First-principles data

HSE06 gives Se on O's site in alpha-quartz SiO2 (space group P3221) (net spin 2 μB at charge +2 and 1 μB at charge +1, in a metastable form at charge +2) (remark: one vibration describes it poorly; such values missed their lab check) an effective harmonic phonon energy of the q = +2 potential energy curve in the +2/+1 configuration coordinate diagram of 53 meV, an electron–phonon coupling strength (Huang–Rhys factor) in charge state +1, from the geometry of charge state +2 of 44 and an effective harmonic phonon energy of the q = +1 potential energy curve in the +2/+1 configuration coordinate diagram of 34 meV.